Computed values

Calculations on orthorhombic GeSc2SeTe3 (space group Imm2, #44) (-1.2% biaxial strain in the (001) plane) with DFT (PBE) (remark: doubtful: the gap is so narrow that the bands may be inverted) yield a conduction-band effective mass of 0.44 m₀.
With DFT (PBEsol), we obtain for monoclinic Mg2CdCaSe4 (space group Cm, #8) (+3% biaxial strain in the (001) plane, other dimensions held) a conduction-band effective mass of 0.18 m₀.
Calculations on cristobalite-type BPO4 (space group I-4, #82) (-0.5% uniaxial strain along [100]) with PBE+D3(BJ) yield a conduction-band effective mass of 1.36 m₀.
Calculations on hexagonal MgSe (space group P6_3mc, #186) (+3.6% shear strain between [11-20] and [1-100]) with SCAN yield a conduction-band effective mass of 0.21 m₀.
Calculations on tetragonal NaLaTi2O6 (space group P4/mmm, #123) with DFT (r2SCAN) (remark: doubtful) yield a conduction-band effective mass of 0.66 m₀.
Calculations on hexagonal Li3Bi (space group P6_3/mmc, #194) (-0.8% uniaxial strain along [0001]) with PBE+D3 yield a conduction-band effective mass of 0.28 m₀.
Calculations on rhombohedral InAlO3 (space group R3c, #161) (+1% biaxial strain in the (11-20) plane) with DFT (PBEsol) yield a conduction-band effective mass of 0.28 m₀.
Calculations on tetragonal Ba2ZrSnO6 (space group P4/mmm, #123) with DFT (PBE) yield a conduction-band effective mass of 0.39 m₀.
With LAK, we obtain for hexagonal SiC (space group P-6m2, #187) (+2% uniaxial strain along [1-100], other dimensions held) a conduction-band effective mass of 0.45 m₀. When unstrained SiC (α, P63mc) is measured, the electron mass is 0.6 m_e (averaged effective mass).
With DFT (PBE), we obtain for orthorhombic Ba2OBr2 (space group Cmmm, #65) a conduction-band effective mass of 0.63 m₀.
Calculations on La2GaInO6 (space group P4/mmm) with DFT (LDA) yield a conduction-band effective mass of 0.63 m₀.
With DFT (LDA), we obtain for an isolated sheet of GeSnS2Se2 (-1.2% uniaxial strain along a shortest lattice vector) (remark: doubtful: the gap is so narrow that the bands may be inverted) a conduction-band effective mass of 0.36 m₀.
With r²SCAN+D3(BJ), we obtain for GaBNP (space group P-6m2) a conduction-band effective mass of 0.25 m₀.
With DFT (r2SCAN), we obtain for orthorhombic Ta3VSe10 (space group Amm2, #38) (remark: doubtful) a conduction-band effective mass of 1.26 m₀.
With LAK, we obtain for monoclinic SnSi7C8 (space group Cm, #8) (+1.5% shear strain between [001] and [010]) a conduction-band effective mass of 0.37 m₀.
With DFT (PBEsol), we obtain for tetragonal HfTiS4 (space group I4_1/amd, #141) a conduction-band effective mass of 0.74 m₀.